DFT results

1. Ta2NbWAl12 in Pmmm: PET-MAD-S 1.6 (machine-learned potential) (remark: without LO-TO splitting) highest zone-center phonon 374 cm-1
2. Tl2CdSnTe4 in I-42m: PBE (remark: without LO-TO splitting) highest zone-center phonon 178 cm-1
3. Mg2CdZnO4 in #156, external pressure of 3 GPa: LDA (remark: without LO-TO splitting) highest zone-center phonon 661 cm-1
4. ordered Sc0.8In0.2N in #12: r2SCAN+D3(BJ)-ATM (remark: without LO-TO splitting) highest zone-center phonon 615 cm-1
5. ordered HgTe0.25Se0.75 in #215: PBEsol+D3 (remark: without LO-TO splitting) highest zone-center phonon 186 cm-1
6. In2GaP3 in #119, (001) in-plane biaxial strain of -3%: PBEsol (remark: without LO-TO splitting) highest zone-center phonon 358 cm-1
7. NbAlCoNi in #47, constrained to the NbRuCoNi lattice: PET-OMat-S (machine-learned potential) (remark: without LO-TO splitting) highest zone-center phonon 411 cm-1
8. WSe2, freestanding sheet: revPBE (remark: without LO-TO splitting) highest zone-center phonon 297 cm-1
9. rhombohedral RbGeI3 in R3m: LDA (remark: without LO-TO splitting) highest zone-center phonon 111 cm-1
10. hexagonal Li3P in P63/mmc, +2% biaxial strain in the (0001) plane: r2SCAN (remark: without LO-TO splitting) highest zone-center phonon 491 cm-1
11. marcasite-type FeSe2, ε_[001] = -1.5%, uniaxial: MACE-MPA-0 (machine-learned potential) (remark: without LO-TO splitting) highest zone-center phonon 242 cm-1
12. ordered SnS0.5Se0.5 in #156: SevenNet-0 (machine-learned potential) (remark: without LO-TO splitting) highest zone-center phonon 213 cm-1
13. ordered Mg0.75Cd0.25O in #221: SevenNet-0 (machine-learned potential) (remark: without LO-TO splitting) highest zone-center phonon 523 cm-1
14. HfNbO4 in #4: PET-OMat-S (machine-learned potential) (remark: without LO-TO splitting) highest zone-center phonon 718 cm-1
15. SiGeO4 in Cmmm: PBEsol (remark: without LO-TO splitting) highest zone-center phonon 872 cm-1
16. L12 ScAl3 in Pm-3m, -0.75% biaxial strain in the (001) plane: PBE (remark: without LO-TO splitting) highest zone-center phonon 337 cm-1